Crystal, Space group, System, Functional, Remark, Result
Ge₃N₄ (germanium nitride), I-43d, "neutral missing N atom (VN), in the germanium-rich limit, using a cell of 28 atoms", SevenNet-0 (machine-learned potential), -, formation energy E_f 1.71 eV
ZnO (zinc oxide), I4/mmm, "neutral missing Zn atom (VZn), 32-atom simulation cell, -0.8% equibiaxial strain parallel to (001)", PW91, "doubtful: the moment doesn't fit the electron count, so bands are partly filled on this k-mesh", total magnetic moment per cell 1.877 μ_B; maximum spin magnetic moment on a single atom 0.131 μ_B
GaAl6As5Sb2, Cm, "neutral Cu interstitial, 42-atom cell, from the pure elements", PET-OMAD-S (machine-learned potential), -, formation energy E_f 0.95 eV
ZrGa2-type TiAl₂, -, "(1 0 0) facet, slab thickness = 9.8 Å", DFT-r2SCAN, -, surface energy per unit area 1.89 J m⁻²